Co1 Zr2 in I4/mmm was studied in DFT (PBEsol), where its elastic constant C12 equals 100.7 GPa, its elastic constant C13 equals 94.93 GPa, its elastic constant C33 equals 170.4 GPa, its elastic constant C44 equals 43.17 GPa, its largest spin moment on one atom equals 0.529 μB and its Poisson's ratio (Hill average) equals 0.348.